DFT results

formula, symmetry, method, result
SrIrPdGaSn, P4/nmm, r2SCAN, V_zz(Sr) -0.41 ×10²¹ V/m²; asymmetry parameter of the electric field gradient at Sr 0.00; Sr quadrupolar coupling constant C_Q (absolute value) 3.05 MHz; highest Sr NQR frequency 0.508 MHz; V_zz(Pd) 4.43 ×10²¹ V/m²; asymmetry parameter of the electric field gradient at Pd 0.00
Ni9In2Sn, P4/mmm, r2SCAN, mean atoms-in-molecules (AIM) basin volume for Ni 12.1 Å^3; mean atoms-in-molecules (AIM) basin volume for In 14.1 Å^3; mean atoms-in-molecules (AIM) basin volume for Sn 14.8 Å^3
SrPdO2, Cmcm, r2SCAN shifted to the HSE06 gap, long-wavelength refractive index 2.16; electronic contribution to the dielectric constant 4.66; refractive index at 589 nm 2.26; long-wavelength refractive-index anisotropy 0.301; birefringence Δn at 589 nm 0.378; energy at which direct absorption first reaches 1 per micrometre 2.82 eV
V6CoSn, Pm-3, r2SCAN, largest magnetic moment from the spin density integrated over an atomic sphere 1.34 μB